- Fe3N2 (space group R-3c): GGA-PBEsol (remark: without LO-TO splitting) maximum zone-center phonon frequency (no LO-TO splitting) 643 1/cm
- Cr3W (space group Immm): GGA-PBEsol DOS within ~0.2 eV of EF 0.702 states/eV per atom, mean carrier speed at the Fermi energy 4.747 10⁵ m/s